Computed values

## amorphous Ga-Zn-O with Ga:Zn = 1:1, O atom (bonded to 2 Ga and 1 Zn; 3.52 Å from the defect) at interstitial H (charge +1; as a hydroxyl; nearest metals Zn at 2.4 Å, Zn at 2.4 Å, Zn at 2.6 Å, Ga at 2.7 Å and Zn at 2.7 Å)
r²SCAN results
remark: not checked against measurements; a learned potential made the glass; includes a lasting rearrangement of the glass; without the cell's charged background, about 0.2 eV higher per unit of positive charge; with the core hole its sign may differ
initial-state O 1s binding energy relative to the average for oxygen in the defect-free film: 0.37 eV
O 1s binding energy shift in the initial-state approximation, relative to the same atom without the defect: -0.03 eV

## adsorbate-free RuO2(110), ordered monolayer of the amine C8H19N (R-NH2 → RNH2*, R = octyl), 5.1 molecules/nm², 2 per cell
rev-vdW-DF2 results
remark: this kind of calculation missed its lab check; r2SCAN+rVV10's magnetism here may be an artefact; without spin, though the layer may be magnetic
monolayer height, measured from the uncoated surface's highest atom to the molecules' highest atom with H omitted: 10.1 Å

## cubic yttrium(III) oxide, scandium replacing yttrium, lowest formation energy configuration for each q
DD-r2SCAN results
remark: the supercell may bias an open shell's anisotropy; not checked against measurements
minimum dE_f/dε over defect orientations for biaxial tensile strain in the (001) plane, q = -1, EF at the VBM: 42 meV/%
upper bound over defect orientations of the formation energy change per unit tensile biaxial strain in the (001) plane, charge -1, Fermi level at VBM: 45 meV/%
dE_f/dε for uniaxial stress ∥ [110] (ε > 0 in tension, q = -1, EF = E_VBM, min. over orientations): -2 meV/%
maximum strain derivative of the defect formation energy over orientations, uniaxial tension along [110], charge state -1, Fermi level at the VBM: 36 meV/%

## interstitially incorporated N2 molecule in amorphous indium-zinc oxide (In:Zn molar ratio of 2:1)
r²SCAN results
remark: a learned potential made the glass; not checked against measurements; a lower hop is often missed; one hop doesn't show how mobile it is
std. dev. among sites neighboring voids of the lowest single-hop Ea for N2 migration (charge 0): 0.49 eV

## cubic platinum dialuminide (PtAl2) (space group Fm-3m), iridium diffusion via vacancies, substitutional on the Al site, paired with V_Al
optB86b-vdW on r2SCAN geometries results
remark: not checked against measurements; activation energies built on it missed their lab check
migration barrier in all three dimensions: 2.02 eV
highest transition-state energy among the impurity hops, referenced to the ground-state impurity–vacancy complex: 2.02 eV

## zinc-blende GaAs (space group F-43m), As on Ga's site next to Be on Ga's site, in its lowest form at each charge
DD-r2SCAN results
(0/−1) thermodynamic transition level above the valence band edge: 1.05 eV
shift per unit pressure of the (0/-1) defect level measured from the valence band edge, ET − EV: 22 meV/GPa
pressure derivative of the (0/-1) level depth below the conduction-band minimum: 92 meV/GPa

## amorphous HfO2/monolayer WS2 stack, Hf atom (bonded to 6 O at 1.93 to 2.41 Å; 2.5 Å from the defect's centre; 6.1 Å into the amorphous HfO2 from the interface) at an O vacancy (charge +2; 4.2 Å into the amorphous HfO2 from the interface) in a stack
r2SCAN ΔSCF on HSE06+D3(BJ) geometries results
remark: atoms' shifts narrowly missed their lab check; one small model of the interface; the frozen core made Hf's shifts 21% too large in test molecules
Hf 4f core-level shift with respect to the mean binding energy in the interior of a-HfO2 without the defect: 0.45 eV

## a shorted capacitor of polar (Pca21) Hf0.5Zr0.5O2 (001) between RuAl(110) electrodes, 8 cation planes thick, ordered alloy, CsCl-type RuAl strained to fit the film, abrupt single-domain model, polarization counted from cubic fluorite, with 1 O added for each outermost cation at its top interface, polarized toward the top interface
PBEsol on r2SCAN+rVV10 geometries results
remark: not checked against measurements
out-of-plane electric field in the film (negative when opposite to the polarization): -0.3 MV/cm

## CaMgSi2O6 with an amorphous structure, reaction Si-O + NH3 → Si-NH2 + H-O of one molecule with one Si-O bond, at one 1.6 Å bond picked as typical, with the attacked Si bonded to 4 O, and the leaving O to 1 Si, 1 Mg and 1 Ca at angles of 118° and 144° to the bond
r2SCAN on r2SCAN+rVV10 geometries results
remark: the same calculation in r2SCAN+rVV10 missed its lab check on reaction energies; a learned potential made the glass; other bonds change too; the search is unsure in glasses with a metal
ΔE_rxn (vs. free molecule + empty glass, negative = favourable): 1.21 eV

## ferroelectric LiTaO3 (space group R3c), Re on Ta's site, in the growth that favours it most, with chemical potentials relative to the elements of -0.39 eV for Re and -5.47 eV for Ta
r2SCAN with HSE06 band edges results
remark: not checked against measurements
energy of formation for net charge +2 with the electron chemical potential at the VBM: -5.54 eV
energy of formation for net charge +1 with the electron chemical potential at the VBM: -2.62 eV
energy of formation for net charge 0 with the electron chemical potential at the VBM: 0.54 eV
energy of formation for net charge -1 with the electron chemical potential at the VBM: 3.91 eV
energy of formation for net charge -2 with the electron chemical potential at the VBM: 8.89 eV
energy of formation for net charge -4 with the electron chemical potential at the VBM: 19.25 eV

## gaseous La(OMe)3, name: trimethoxolanthanum
G0W0@ωB97X-D3(BJ)//ωB97X-D3(BJ) results
remark: not checked against measurements
BE of occupied level 1 (levels counted from the highest, degeneracies grouped): 9.4 eV
BE of occupied level 2 (levels counted from the highest, degeneracies grouped): 9.6 eV
BE of occupied level 3 (levels counted from the highest, degeneracies grouped): 9.8 eV
BE of occupied level 4 (levels counted from the highest, degeneracies grouped): 13.5 eV
BE of occupied level 5 (levels counted from the highest, degeneracies grouped): 14.2 eV
BE of occupied level 6 (levels counted from the highest, degeneracies grouped): 14.6 eV

## clean GaN(000-1) surface with gallium adatoms in a (2×2) arrangement, neutral Ge atom on Ga's site, 1.05 nm² supercell
rev-vdW-DF2//r2SCAN+rVV10 results
remark: r2SCAN+rVV10 missed its lab check; the polar slab has an unscreened field; the reference has a trapped carrier, so it depends on that one's depth
energy of segregation from the sixth atomic layer into an adatom's place, negative when favourable: -0.01 eV
E_seg(6→2), negative = favourable: -0.64 eV
segregation energy from the sixth to the fourth atomic layer, negative if favourable: -0.17 eV

## α-cristobalite SiO2(101) with 4.9 single silanols per nm², loss peak (mostly the bend of OH bonded to Hf and Si) in the infrared difference spectrum (after less before, reacting groups only, field normal to the surface, 20 cm-1 line width) of the step O-HfCl3* + H → O-HfCl2* + HCl (earlier: HfCl4 binds at O-H and loses Cl as HCl), 1.6 nm² cell
r2SCAN+rVV10 results
remark: not checked against measurements; the product may have lower forms
IR intensity loss per cell (equivalent single line of the same peak height): 120 km/mol

## hydroxylated wurtzite ZnO(0001), with 5.6 bridging OH per nm², Sn atom (in C3H10NOSn; bonded to O, C and N, and to 2 O of the surface) of the adsorbed product of the step O-SnMe(NMe2)2* + H2O → O-SnMe(NMe2)(OH)* + HNMe2 (earlier: SnMe(NMe2)3 binds at O-H and loses NMe2 as HNMe2), coverage 0.92 per nm²
r2SCAN on r2SCAN+rVV10 geometries results
remark: the slab has an unscreened polarization field; the product may have lower forms
ground-state partial charge on Sn from Bader analysis: 2.15 e
net Bader charge of the core-ionized tin atom, core-hole charge included: 2.37 e
number of electrons gained by the adsorbate on core-hole formation from Bader analysis, which overestimates the charge transfer: 0.38

## gaseous InCl2, name: indium dichloride
G0W0@ωB97X-D3(BJ)//ωB97X-D3(BJ) results
remark: not checked against measurements
BE of occupied level 7 (levels counted from the highest, degeneracies grouped): 14.8 eV
BE of occupied level 8 (levels counted from the highest, degeneracies grouped): 24.1 eV
BE of occupied level 9 (levels counted from the highest, degeneracies grouped): 24.4 eV
BE of occupied level 10 (levels counted from the highest, degeneracies grouped): 26.0 eV
BE of occupied level 11 (levels counted from the highest, degeneracies grouped): 26.0 eV
BE of occupied level 12 (levels counted from the highest, degeneracies grouped): 26.1 eV

## [Sn(H2O)5]^2+ + C2H8N2 <=> [Sn(C2H9N2)(OH)(H2O)3]^2+ + H2O (aqueous), ligand, in any protonation state: ethylenediamine
PBE0-D3(BJ)/SMD//B3LYP-D4 with no outer waters results
remark: the same calculation in ωB97M-V/SMD missed its lab check; the method's mean absolute error on like measurements is 10.0 log units
log stability constant (log₁₀ K) at 25 °C: 13.0

## bare Si0.5Ge0.5(100), with buckled dimers (p(2×2)), Zn atom (in C2H5Zn; bonded to C, and to Ge of the surface) of reacted ZnEt2 (split into C2H5Zn (on Ge) and C2H5 (on Si)), coverage 0.82 per nm²
r2SCAN+rVV10 results
remark: one random arrangement of the alloy; other products may be lower
length of the Zn–C bond: 1.94 Å
Zn(adsorbate)-Ge(surface) bond distance: 2.36 Å
height relative to the topmost heavy atom of the surface before adsorption: 1.5 Å

## aminated m-HfO2(001) (bridging NH2: 3.8 nm⁻², bridging OH: 3.8 nm⁻²), band of the bend of NH bonded to two Hf and Mo (the lower in wavenumber of 2 such; one mode per cell) at the reacting site after the step N-H* + MoO2Cl2 → N-MoO2Cl* + HCl, 1.1 nm² surface cell
rev-vdW-DF2 results
remark: not checked against measurements; the product may have lower forms
IR intensity per cell with the field normal to the surface: 0.1 km/mol

## 4H-carborundum (space group P6_3mc), gold replacing silicon, 4H polytype, charge -1, spin 1, on the hexagonal site of Si, about Cs symmetry, nucleus: Au with 4 C at 2.13 to 2.14 Å, part of the defect and with the most spin
HSE06 results
remark: the ground state is unsure
integrated spin magnetization in the atom's Voronoi volume: 0.451 electrons
s-orbital spin population in the atom's PAW sphere: -0.011 electrons
atomic p spin population ρp (PAW sphere): 0.156 electrons
atomic d spin population ρd (PAW sphere): 0.264 electrons

## amorphous In-Ga-Zn oxide (In:Ga:Zn = 1:3:6), O atom (bonded to 1 In, 1 Ga and 1 Zn; 2.94 Å from the defect) at interstitial H (charge -1; as H on metal; nearest metals Zn at 1.7 Å, Zn at 1.7 Å, Zn at 3.1 Å, Zn at 3.1 Å and Zn at 3.3 Å)
LAK on r2SCAN geometries results
remark: such values missed their lab check; a learned potential made the glass; usually not the lowest form at this charge
¹⁷O C_Q: 3.28 MHz

## perovskite BaTiO3 supercell of 8 formula units with 1 Ti replaced by Ga and another 1 by Ta, zero-stress geometry with Cm symmetry, lowest-energy atomic arrangement found, axes chosen so that apc ≤ bpc ≤ cpc
LDA results
remark: not checked against measurements; includes local shifts around the defects
average polar shift of Ti in the a direction: 0.046 Å
avg. Ti polar shift ∥ b: 0.046 Å
average c-axis polar displacement of titanium atoms: 0.085 Å

## wurtzite-type ZnO containing La at 8.33% of cation sites and charge-balancing cation vacancies at 4.17% of cation sites, stress-free, single Zn42La4O48 special quasirandom structure, collective polarization reversal through the hexagonal-BN-like intermediate
GGA-PBEsol results
remark: not checked against measurements
polarization reversal barrier: 123.2 meV per formula unit
ΔE between final and initial polarization states, E_final − E_initial, with dopants kept on their original sites: 15.9 meV per formula unit
½ΔP on switching, c-axis component: 88.1 μC cm⁻²

## NH3⁺ + Pt(CO)3 + 2e⁻ fragmentation channel of gas-phase Pt(CO)3(NH3) under electron impact
CCSD(T)//ωB97X-D3(BJ) results
remark: not checked against measurements
Eth (thermochemical, 0 K): 10.34 eV

## AlN in the flat-layer P6_3/mmc-type hexagonal structure (planarity imposed), cation sites 6.25% occupied by Zr and 2.08% vacant for charge neutrality, in-plane lattice fixed to that of wurtzite (0001) at 0% biaxial strain, one Al44Zr3N48 special quasirandom structure
HSE06 on r2SCAN+rVV10 geometries results
remark: this method missed its lab check
calculated band gap (counting any defect levels): 3.59 eV